Calculated properties

rev-vdW-DF2//r2SCAN+rVV10 run on tetragonal SrTiO3(001) (SrO termination), clean at the outset, after O→Cl exchange of 5.0 O per nm² with 2 Cl per O removed, removal of one surface atom as TiCl4(g), in-plane supercell area: 1.21 nm2 (remark: not checked against measurements; a rebuilt layer, which a real surface needn't reach; an upper bound) finished: removal energy (at the easiest site found, with any ligands taken from the surface) = 6.90 eV
r2SCAN run on Ta interstitial in a-Si2N2O, charge state 0, averaged over cells (remark: not checked against measurements; a learned potential made the glass; a lower path may be missing; a saddle is unconfirmed; the guest binds to a flaw of the glass in some cells) finished: barrier to migrate 10 Å from its lowest site = 5.33 eV
binary-encounter-Bethe (BEB) theory on G0W0 levels//ωB97X-D3(BJ) run on gaseous AsF2Br, name: bromodifluoroarsine (remark: not checked against measurements) finished: electron energy at the peak of the ionization cross section = 81 eV
r2SCAN+rVV10 run on single Cd atom on freestanding 1H-MoSe2 monolayer with an Se divacancy formed by removing the top and bottom Se atoms of one column (remark: this method missed its lab check) finished: binding energy (at its deepest site, against the free atom, positive if bound) = 0.53 eV, energy relative to the free atom (at the transition state for passing through) = 1.50 eV, energy relative to bulk Cd (at its deepest site) = 0.80 eV, energy relative to bulk Cd (at the transition state for passing through) = 2.83 eV, energy relative to an adatom on the pristine sheet (at its deepest site) = -0.28 eV, energy relative to an adatom on the pristine sheet (at the transition state for passing through) = 1.75 eV
harmonic transition-state theory on r2SCAN+rVV10//rev-vdW-DF2 run on the reaction SiH4* → SiH3* + H* on Co/Si-terminated CoSi(100) precovered with 3.4 CH2CHCH2 per nm², 1.17 nm² cell (remark: the same calculation in rev-vdW-DF2 missed its lab check on clean surfaces' barriers; the layer rearranges into a higher form than its reference, and a lower one may exist; the slab's lower magnetic state isn't used) finished: log10 of the backward rate constant in s⁻¹ (300 °C, per site at unit coverages) = 8.9, log10 of the reaction probability per collision from the gas (300 °C, if the layer doesn't block it) = 0.0
RPBE//rev-vdW-DF2 run on elementary step *SiCl4 → *SiCl3 + *Cl on Si-terminated C54-TiSi2(111) in the presence of 8.8 preadsorbed CH3 per nm², periodic surface cell of 1.36 square nanometres (remark: the surface itself rearranges; may include a further rebuilding of the surface; the barrier may be too low, as DFT didn't follow the whole path) finished: energy of the transition state relative to the gas-phase reactant = 2.33 eV
HISS run on hexagonal La2O3 (P-3m1), N on O's site, net spin 1 μB at charge +2 and 0 μB at charge +1 (remark: one charge is never the lowest (negative U); the host also self-traps holes; such values missed their lab check) finished: emission width at 0 K (hole capture at charge +1) = 0.50 eV
r2SCAN on HSE06 geometries run on 4H-SiC, gold interstitial defect (Au_i), 4H polytype, charge +2, spin 1/2, about Cs symmetry, nucleus: Au with 4 C at 2.04 to 2.38 Å and 1 Si at 2.31 Å, part of the defect, 2.1 Å from the atom with the most spin finished: net spin on the atom (in its Voronoi cell) = 0.157 electrons
r2SCAN run on ScAl (Pm-3m, cubic), free-standing 1.36 nm diameter [110] nanowire, 36 atoms per unit cell, composition Al18Sc18 (remark: magnetic here, unlike the bulk, perhaps spuriously; functionals differ widely on its moments) finished: largest atomic magnetic moment = 0.54 μB, lowest atomic magnetic moment (negative if opposed to the largest) = -0.54 μB, net sum of the atomic magnetic moments (per 36-atom cell) = 0.36 μB
HSE06-D3(BJ)//r2SCAN+rVV10 run on clean Si(111)-2×2 with adatoms, reaction PH2C(CH3)3(g) → PHC(CH3)3* + H* (dissociative adsorption; PHC(CH3)3 goes to the Si rest atom and H to the Si adatom) at an adatom and the nearest rest atom (bare Si and bare Si), 1.54 nm² cell (remark: not checked against measurements) finished: reaction energy (from the separated reactants to the product) = -2.35 eV
optB88-vdW on rev-vdW-DF2 geometries run on wurtzite ZnO, clean (10-10) surface, ordered monolayer of the carboxylic acid C12H24O3 (R-COOH → RCOO* + H*, R = 11-hydroxyundecyl, H* on a surface anion), molecules packed at 3.98 per nm², 2 to a cell (remark: not checked against measurements) finished: reaction energy per molecule (from the uncoated surface and the gas, negative if favourable) = -3.46 eV
HSE06 run on interstitial H near the interface of Si3N4 on the polar faces of Al0.25Ga0.75N, 2.0 Å inside Al0.25Ga0.75N from interface 2, where its N face (000-1) meets Si3N4, charge +1 geometry bonded to 1 N, charge -1 geometry bonded to 3 Al (remark: one site in one model) finished: net spin moment (charge state +1) = 0.00 μB, length of the H atom's shortest bond, to N (charge state +1) = 1.020 Å, intrinsic atomic orbital (IAO) charge of the H atom (charge state +1) = 0.26 e